{"compound": "gaseous SeO2(OH)2", "system": "name: dihydroxodioxoselenium", "method": "binary-encounter-Bethe (BEB) theory on G0W0 levels//ωB97X-D3(BJ)", "remark": "this method missed its lab check", "maximum total EI cross section [Å²]": 9.77}
{"compound": "the aqueous cleavage of the In-Sb bond of In(OH)2(H2O)-SbH2 (a cluster model of InSb) by HBr", "system": "3 further explicit waters, etchant at 1 mol/L, its parts already together, a path on which the metal first binds the new group", "method": "r2SCAN-D4/SMD//B3LYP-D4", "remark": "this method missed its lab check; the change with temperature is unreliable; the metal has fewer neighbors than in many solids, so may react far more easily than its film; the metal may hold too few waters; ωB97M-V's barriers on metals are below measured ones", "log10 of the pseudo-first-order Eyring rate constant per bond in s⁻¹ at 80 °C and 1 mol/L preassociated etchant": -5.9}
{"compound": "alpha-Al2O3", "space_group": "R-3c", "system": "Ca atom occupying an Al lattice site adjacent to a F atom occupying an O lattice site, charge +2, spin 1, about C1 symmetry, nucleus: Al with 6 O at 1.80 to 2.04 Å, 6.44 Å from the atom with the most spin", "method": "DD-PBE0 on HSE06 geometries", "quadrupole coupling constant C_Q(²⁷Al) [MHz]": 5.51, "site spin magnetisation (Voronoi-cell integration) [electrons]": -0.008}
{"compound": "amorphous HfO2 on amorphous InGa3Zn2O8", "system": "O atom (bonded to 1 H at 0.97 Å, 1 Ga at 1.91 Å and 1 Zn at 1.92 Å; bonded to the added H; 1.5 Å into the amorphous InGa3Zn2O8 from the interface) at Al on Ga's site with added H (charge +1; 1.4 Å into the amorphous InGa3Zn2O8 from the interface) in a stack", "method": "HSE", "remark": "one small model of the interface", "IAO partial charge on O in the ground state [e]": -0.91}
{"compound": "α-quartz SiO2", "space_group": "P3221", "system": "Ir on Si's site, charge -2, spin 1/2, about C1 symmetry", "method": "r2SCAN on HSE06 geometries", "combined contribution of all iridium atoms to the net spin magnetisation [electrons]": 0.78, "combined contribution of all oxygen atoms to the net spin magnetisation [electrons]": 0.22, "combined contribution of all silicon atoms to the net spin magnetisation [electrons]": 0.00}
{"compound": "amorphous In-Zn mixed oxide with a molar In-to-Zn ratio of 1:1", "system": "Zn atom (with a share of the trapped electrons; neighbours O at 1.95, 1.98 and 2.06 Å; nearest metal In at 2.75 Å; 2.77 Å from the defect) at interstitial H (charge -1; as a hydroxyl; nearest metals Zn at 2.4 Å, Zn at 2.5 Å, Zn at 2.8 Å, Zn at 2.8 Å and Zn at 2.8 Å)", "method": "r2SCAN ΔSCF", "remark": "not checked against measurements; a learned potential made the glass; it may ionize in a larger cell; metals trap two of the electrons, and in HSE06 such forms are almost never as stable as charge +1; without the cell's charged background, about 0.2 eV higher per unit of positive charge", "Zn 2p chemical shift in binding energy, referenced to the average of all Zn sites in the defect-free film [eV]": -0.12}
{"compound": "GaN", "system": "Re atom occupying a Ga lattice site, charge +1, spin 1/2, about Cs symmetry, nucleus: Ga with 4 N at 1.92 to 2.00 Å, 3.1 Å from the atom with the most spin, mean of 4 alike", "method": "HSE", "C_Q(⁶⁹Ga) [MHz]": 19.7, "EFG asymmetry parameter η": 0.38, "site spin magnetisation (Voronoi-cell integration) [electrons]": 0.011, "s-orbital spin population in the atom's PAW sphere [electrons]": 0.004, "p contribution to the site's PAW-sphere spin magnetisation [electrons]": 0.008, "d contribution to the site's PAW-sphere spin magnetisation [electrons]": 0.001}
{"compound": "hydrogenated amorphous silicon, with 10% H (modelled as H12Si108)", "system": "reaction Si-Si + CH3OH → Si-OCH3 + H-Si of one molecule with one Si-Si bond, at one 2.36 Å bond picked as typical, with the attacked Si bonded to 4 Si, and the leaving Si to 4 Si at angles of 88°, 102° and 111° to the bond", "method": "r2SCAN on r2SCAN+rVV10 geometries", "remark": "the same calculation in r2SCAN+rVV10 missed its lab check on reaction energies; a learned potential made the glass; some cells of the glass have a lower form", "net reaction energy E_rxn (reference: molecule in vacuum and empty glass matrix, negative values favorable) [eV]": 1.53}
{"compound": "unsupported monolayer h-BN", "system": "one impact of a neutral 5 eV H atom, incident along the normal, aimed at a point 0.1 Å from the highest B atom, on a line that passes 0.10 Å from B at the top and 1.38 Å from N at the top, slab at 0 K, at the moment of the greatest force on the projectile", "method": "r2SCAN+rVV10 on r2SCAN geometries", "remark": "not checked against measurements; one trajectory, not a mean", "PE vs. resting slab + distant projectile [eV]": 4.77}
{"compound": "In-Ga-Zn oxide (amorphous, 1:2:1 metal atomic ratio)", "system": "H atom (neighbours Ga at 1.54 Å (which has 3 O); nearest O at 2.57 and 2.80 Å) at an O vacancy holding one H (charge +1; as H on metal; the missing O was bonded to 1 In and 2 Ga; nearest metals Ga at 1.7 Å, In at 2.7 Å, Ga at 2.9 Å, Ga at 3.0 Å and Zn at 3.1 Å)", "method": "r²SCAN", "remark": "such values missed their lab check, which had only other elements; a learned potential made the glass", "C_Q (e²qQ/h) of ²H [MHz]": 0.083, "EFG asymmetry parameter η": 0.03}
{"compound": "AlH(CH3) adsorbate on Al-terminated RuAl(100) bearing 13.0 F atoms nm⁻²", "system": "A = 1.07 nm²", "method": "rev-vdW-DF2", "remark": "a bond is so stretched that an adsorbate may be little more than its pieces; the layer rearranges into a higher form than its reference, and a lower one may exist", "minimum bond length from adsorbed-species hydrogen to surface ruthenium [Å]": 1.61, "intra-adsorbate Al–C bond length [Å]": 1.92, "intra-adsorbate C–H bond length [Å]": 1.10}
{"compound": "W", "space_group": "Pm-3n", "system": "substitutional Ca, energetically preferred site among the inequivalent ones", "method": "r²SCAN", "Bader charge on Ca [e]": 1.06, "local magnetic moment on Ca [μ_B]": 0, "V_rel [Å3]": 5.3, "nearest Ca–W separation [Å]": 2.60}
{"compound": "gaseous Cu(acac)(C2Me2)", "system": "name: (acetylacetonato)(2-butyne)copper", "method": "ωB97M-V//ωB97X-D3(BJ)", "C 2p AO contribution to the ionized MO (vertical ionization) [%]": 52, "O 2p AO contribution to the ionized MO (vertical ionization) [%]": 35, "Cu 3d AO contribution to the ionized MO (vertical ionization) [%]": 8, "r.m.s. radius of the orbital that loses an electron on vertical ionisation [Å]": 1.9}
{"compound": "In-Ga-Zn oxide (amorphous, 2:1:1 metal atomic ratio)", "system": "Ga atom (neighbours O at 1.81, 1.85, 1.87 and 1.91 Å; nearest metal In at 3.02 Å), defect-free, melt-quenched sample 8", "method": "r²SCAN", "remark": "not checked against measurements; a learned potential made the glass", "Ga 1s binding energy shift in the initial-state approximation, relative to the Ga mean in the pristine film [eV]": 0.12}
{"compound": "cleavage of one Cl atom from adsorbed SiClI2 to form SiI2* and Cl* on the Sc/Si termination of ScSi(010) (axes chosen so that c < a < b)", "method": "RPBE//rev-vdW-DF2", "remark": "a reactant or product has no intact minimum; further bonds break past the saddle", "reaction barrier measured from the adsorbed reactant [eV]": 0.49}
{"compound": "the gas-phase ligand exchange TaH2(CH3)Cl2 + AlH3 → TaH3Cl2 + AlH2(CH3)", "method": "collision-limit rate theory on PW6B95-D3(BJ)//ωB97X-D3(BJ)", "remark": "not checked against measurements; no saddle was found, and the real rate may be far lower; the pair may be trapped as a complex", "common logarithm of an upper bound on the second-order rate coefficient in cm³ molecule⁻¹ s⁻¹ at 100 °C in the infinite-pressure limit": -9.4, "common logarithm of an upper bound on the second-order rate coefficient in cm³ molecule⁻¹ s⁻¹ at 200 °C in the infinite-pressure limit": -9.3, "common logarithm of an upper bound on the second-order rate coefficient in cm³ molecule⁻¹ s⁻¹ at 300 °C in the infinite-pressure limit": -9.3, "common logarithm of an upper bound on the second-order rate coefficient in cm³ molecule⁻¹ s⁻¹ at 400 °C in the infinite-pressure limit": -9.3}
{"compound": "intermediate that forms as HF cleaves the Ta–O bond of an aqueous TaO(OH)2-OTaO(OH)2 cluster representing Ta2O5", "system": "no further explicit waters, etchant at 1 mol/L, a path on which the metal first binds the new group; at this point: with the bond whole and a new group other than water on the metal", "method": "B3LYP-D4/C-PCM", "Ta–O(leaving group) distance [Å]": 1.939, "new-bond length d(Ta–F) [Å]": 1.950, "new bond–leaving group bond angle [degrees]": 177}
{"compound": "the aqueous cleavage of the Si-N bond of Si(CH3)2(NH2)-NHSiH3 (a cluster model of SiCN) by water", "system": "3 further explicit waters, in pure water, associative path", "method": "ωB97M-V/SMD//B3LYP-D4", "remark": "this method missed its lab check; rough, as its top isn't a saddle; ωB97M-V's Si-N barriers are far below those from measured etch rates", "activation free energy at 25 °C (largest rise from the reactants or any earlier minimum) [kJ mol⁻¹]": 83.5, "log10(k_Eyring/s⁻¹) per bond at 25 °C in pure water": -1.8}
{"compound": "a free-standing (011) film of 8 cation layers cut from polar orthorhombic (Pca21) HfO2", "system": "polar axis c, with 1 H2O taken up on each face and 1 × (H⁺ taken off on the positive face and H⁺ added on the negative face) per 37 Å² cell", "method": "r2SCAN+rVV10", "remark": "not checked against measurements; the bare film is only metastable", "reaction energy per cell of the bare film taking up H2O (negative when exothermic) [eV]": -4.929}
{"compound": "AlSb", "system": "Hf atom occupying an Al lattice site, defects of charge +1 at 1 × 10²⁰ cm⁻³, no scattering by free electrons or holes", "method": "r2SCAN + T-matrix and Boltzmann transport", "remark": "this method missed its lab check on dopants that give free carriers; the defect's scattering is probably a little low", "lattice thermal conductivity (LTC) at T = 200 K [W/m·K]": 26.0, "lattice thermal conductivity (LTC) at T = 400 K [W/m·K]": 16.4, "lattice thermal conductivity (LTC) at T = 600 K [W/m·K]": 12.1}
{"compound": "the reaction Ru(PhEt)(chd)* → Ru(cyclo[C(CHCH3)CHCHCHCHCH])(chd)* + H* on Ru(0001) precovered with 7.5 CO per nm²", "system": "1.59 nm² cell, PhEt: ethylbenzene, chd: 1,3-cyclohexadiene", "method": "r2SCAN+rVV10//rev-vdW-DF2", "remark": "the same calculation in rev-vdW-DF2 missed its lab check on clean surfaces' barriers; the barrier may be too high, as the path starts above the reactants' lowest state", "reaction barrier measured from the adsorbed reactant [eV]": 0.58, "change in transition-state energy from the clean surface, with both energies relative to the gas [eV]": 0.34}
{"compound": "low-density non-crystalline InGaZnO4 (mass density 5.24 g/cm³)", "system": "In atom (with a share of the trapped electrons; neighbours O at 2.10, 2.20, 2.25 and 2.63 Å; nearest metal In at 2.83 Å; 4.36 Å from the defect) at interstitial H (charge -1; as a hydroxyl; nearest metals Zn at 2.5 Å, Zn at 2.6 Å, In at 2.8 Å, Ga at 2.9 Å and Zn at 3.1 Å)", "method": "HSE06 ΔSCF on r2SCAN geometries", "remark": "not checked against measurements; a learned potential made the glass; the structure isn't a minimum in HSE06; metals trap two of the electrons, and in HSE06 such forms are almost never as stable as charge +1; without the cell's charged background, about 0.2 eV higher per unit of positive charge", "In 3d chemical shift in binding energy, referenced to the average of all In sites in the defect-free film [eV]": -0.03}
{"compound": "hexafluorobutadiene adsorbed on bare hexagonal La2O3(0001)", "system": "coverage 0.83 per nm², reacted: split into 3 × F (on La) and C4F3 (on La and O), 3 C-F bonds opened", "method": "rev-vdW-DF2//r2SCAN+rVV10", "remark": "not checked against measurements; other products may be lower", "ΔE_ads, reactive, from the gas phase (exothermic < 0) [eV]": -4.94}
{"compound": "In-Ga-Zn oxide (amorphous, 2:1:3 metal atomic ratio)", "system": "Zn atom (bonded to 5 O at 2.00 to 2.17 Å), defect-free, melt-quenched sample 6", "method": "HSE06 on r2SCAN geometries", "remark": "such values missed their lab check; a learned potential made the glass", "⁶⁷Zn NQCC (C_Q) [MHz]": 11.8}